Crystal, System, Theory, Remark, Result
wurtzite ZnO with Mg on 66.7% of the cation sites, "(0001) film at -3% biaxial strain, one quasi-random Mg32Zn16O48 cell, single domain", LDA, the same calculation in r2SCAN+rVV10 missed its lab check, "out-of-plane d33,f of a substrate-clamped film 4.82 pm/V"
Y in place of Zr paired with a vacancy of O at the 180° domain wall on (010) in polar orthorhombic (Pca21) ZrO2, "with the tetragonal pattern reversed and the polar layers in register, which is locally Pbca, charge +1, defect at (0, 0, 0) and (0.25, -0.25, -0.25) of the non-polar parent's cell, 3-fold O site, one defect per 54 Å² of wall, wall moving with oxygen crossing the cation plane", PBEsol on r2SCAN+rVV10 geometries, "not checked against measurements; the defect partly reverses its neighbours; the defect changes its form as the wall passes; a layer can be half reversed, so the wall's places are only nominal; a lower path may be missing; uncorrected for its images' field, which can attract the wall", "migration barrier for the domain-wall step through the defect, easier direction 0.911 eV; migration barrier for the domain-wall step through the defect, harder direction 1.157 eV; E_a for domain-wall motion past the defect (overall, easy direction) 1.206 eV; highest overall energy barrier for domain-wall motion past the defect in the harder direction 1.343 eV"